Calculated properties

compound	symmetry	functional	result
Au3Ga4NiY2	No. 115	r2SCAN	nearest-neighbour Au–Ga distance 2.48 Å; nearest-neighbour Ni–Ga distance 2.48 Å; nearest-neighbour Y–Ga distance 3.19 Å
CuGe4O12Tb2	No. 2	r²SCAN+U	nearest-neighbour Ge–O distance 1.73 Å; nearest-neighbour Cu–O distance 1.96 Å; nearest-neighbour Tb–O distance 2.26 Å